Computed values

Crystal & Space group & Case & Method & Remark & Result \\
\hline
GeTiO$_4$ & Cmmm & - & hybrid DFT (HSE06) & - & theoretical bandgap energy 2.88 eV \\
SrMgIn$_4$Pd$_2$ & Immm & - & DFT (PBEsol) & - & cell volume per atom 22.5 Å³/atom \\
orthorhombic cadmium stannate & - & - & rev-vdW-DF2 & - & theoretical minimum vertical band gap 0.583 eV \\
YTiSi & P4/nmm & - & DFT (PBEsol) & - & density of states N(E) averaged over approximately E$_F$ ± 0.4 eV 1.090 states/eV per atom; highest zone-center phonon frequency of the computed cell 313.2 cm⁻¹ \\
ordered MgLaCuSi$_{1.5}$Ge$_{0.5}$ & C2 & - & HISS & - & theoretical bandgap energy 0.00 eV \\
Mo2Sn3Ge & Fmm2 & - & DFT (r2SCAN) & - & cell volume per atom 19.8 Å³/atom \\
CrFeB$_2$ & Amm2 & - & hybrid DFT (HSE06) & doubtful; without LO-TO splitting & highest optical phonon frequency at Γ 711 cm⁻¹ \\
MoCuNi$_2$ & Pmm2 & - & MACE-MPA-0 (machine-learned potential) & - & cell volume per atom 12.4 Å³/atom \\
Ga4GeSb2Te & I-42m & - & PET-MAD-S 1.6 (machine-learned potential) & - & E$_{form}$ -0.24 eV atom⁻¹ \\
In$_3$Ga$_3$As$_2$Sb$_4$ & Pmm2 & - & hybrid DFT (HSE06) & doubtful: the gap is so narrow that the bands may be inverted & CBM effective mass 0.02 m0 \\
Hf$_3$TeSe & Cmcm & - & HSE06+D3(BJ) & - & E$_{form}$ -0.94 eV atom⁻¹ \\
SrPt$_2$Cu$_3$ & P6/mmm & on the lattice of SrPt2Au3 & BEEF-vdW & - & density of states N(E) averaged over approximately E$_F$ ± 0.2 eV 0.403 states/eV per atom \\